{"formula": "Si(nPr)Cl3 adsorbed on amorphous SiO2 with 4.1 F per nm²", "case": "undissociated, 0.69 molecules/nm²", "xc": "rev-vdW-DF2//r2SCAN+rVV10", "remark": "not checked against measurements; one small patch, and a learned potential made the glass; the surface is metastable, as it has a lower form", "adsorption energy E_ads (negative = exothermic) [eV]": -0.53}
{"formula": "SiF4 on Mo(321)", "xc": "r2SCAN+rVV10//rev-vdW-DF2", "remark": "the same calculation in rev-vdW-DF2 missed its lab check", "E_ads (negative if bound) [eV]": -0.43, "formation energy w.r.t. HF(g) + SiH4(g) + H2(g) [eV]": -5.97}
{"formula": "CF2 on an unpassivated Si(100) wafer surface, p(2×2) with buckled dimers", "case": "undissociated, 0.85 molecules/nm²", "xc": "r2SCAN+rVV10", "remark": "this method missed its lab check", "adsorption energy E_ads (negative = exothermic) [eV]": -2.61}
{"formula": "MoF6 on O-precovered Ru(0001) (quarter monolayer, hcp hollows, 2×2 periodicity)", "case": "undissociated, 0.99 molecules/nm²", "xc": "RPA@PBEsol//r2SCAN+rVV10", "remark": "not checked against measurements; partly dissociated, with a bond stretched by over 18%", "adsorption energy E_ads (negative = exothermic) [eV]": -0.78}
{"formula": "SiMe3(OMe) adsorbed on amorphous Si3N4 with 4.3 NH2 and 4.3 NH per nm²", "case": "coverage 0.86 per nm², intact", "xc": "RPBE-D3//r2SCAN+rVV10", "remark": "not checked against measurements; one small patch, and a learned potential made the glass; the surface is metastable, as it has a lower form", "adsorption energy E_ads (negative = exothermic) [eV]": -0.70}
{"formula": "CH3CH2CH3 adsorbed on CsCl-type RuSi(110) with Ru/Si termination", "xc": "rev-vdW-DF2", "remark": "this method missed its lab check", "E_ads (negative if bound) [eV]": -0.37, "formation energy relative to CH4(g) and H2(g) [eV]": 0.96}
{"formula": "SiHCl3 on Ge(100)-(2×1) with each dimer atom capped by a single H", "case": "undissociated, 0.78 molecules/nm²", "xc": "rev-vdW-DF2//r2SCAN+rVV10", "remark": "not checked against measurements", "adsorption energy E_ads (negative = exothermic) [eV]": -0.27}
{"formula": "NO on the N/Ti-terminated (100) surface of TiN", "xc": "r2SCAN+rVV10//rev-vdW-DF2", "remark": "the same calculation in rev-vdW-DF2 missed its lab check", "E_ads (negative if bound) [eV]": -2.07, "formation energy w.r.t. NH3(g) + H2O(g) + H2(g) [eV]": 2.39}
{"formula": "MoO2Cl2 adsorbed on chlorinated rutile TiO2(110), with 2.6 terminal Cl and 2.6 bridging Cl per nm²", "case": "coverage 0.87 per nm², intact", "xc": "HSE06-D3//r2SCAN+rVV10", "remark": "not checked against measurements; depends on the slab's thickness", "adsorption energy E_ads (negative = exothermic) [eV]": -1.53}
{"formula": "adsorbed BCl2 on hydroxylated alpha-Al2O3(0001), 15.3 bridging OH/nm²", "case": "undissociated, 0.73 molecules/nm²", "xc": "RPBE-D3//r2SCAN+rVV10", "remark": "not checked against measurements", "adsorption energy E_ads (negative = exothermic) [eV]": -1.54}
{"formula": "adsorbed MoO2Cl2 on a hydroxylated monoclinic HfO2(-111) slab with 2.3 terminal OH, 2.3 bridging OH and 2.3 H2O per square nanometre", "case": "undissociated, 0.76 molecules/nm²", "xc": "RPA+rSE@PBEsol//r2SCAN+rVV10", "remark": "not checked against measurements; a bond of the surface opens", "adsorption energy E_ads (negative = exothermic) [eV]": -2.48}
{"formula": "O3 adsorbed on amorphous Si2N2O with 1.7 NH2, 3.4 OH and 3.4 NH per nm²", "case": "coverage 0.85 per nm², intact", "xc": "r2SCAN+rVV10", "remark": "not checked against measurements; the gap nearly closes, so it's sensitive to the cell and method; one small patch, and a learned potential made the glass; the surface is metastable, as it has a lower form; at best metastable, as a reacted form is lower in r2SCAN+rVV10", "adsorption energy E_ads (negative = exothermic) [eV]": -0.54}
{"formula": "HF/Si0.5Ge0.5(100)-p(2×2), bare surface, buckled dimers", "case": "undissociated, 0.82 molecules/nm²", "xc": "RPA+rSE@PBEsol//r2SCAN+rVV10", "remark": "not checked against measurements; probably bound too strongly, as single excitations are large; one random arrangement of the alloy", "adsorption energy E_ads (negative = exothermic) [eV]": -0.35}
{"formula": "SiMe3(NMe2) adsorbed on Co(0001), with a full layer of H in fcc hollows", "case": "undissociated, 1.19 molecules/nm²", "xc": "vdW-DF2", "remark": "not checked against measurements", "adsorption energy E_ads (negative = exothermic) [eV]": -0.56}
{"formula": "BH3 adsorbed on hydroxylated monoclinic ZrO2(-111), with 4.5 bridging OH per nm²", "case": "coverage 0.75 per nm², intact", "xc": "HSE06-D3//r2SCAN+rVV10", "remark": "not checked against measurements; counts from the monomer, though the vapour can be largely dimers; a bond of the surface opens", "adsorption energy E_ads (negative = exothermic) [eV]": -2.33}